Calculated properties

Compound	Symmetry	Case	Theory	Remark	Result
ordered MgIn₀.₅Ga₀.₅	P4/mmm, tetragonal	neutral antisite In on the Mg sublattice, supercell size: 32 atoms, reference: pure elements	revTPSS	doubtful: it includes the strain energy of another functional's geometry	formation energy E_f 0.28 eV
CdHgZnS3	P21	(100) surface, 6.0 Å film	HISS	-	electron affinity χ 3.51 eV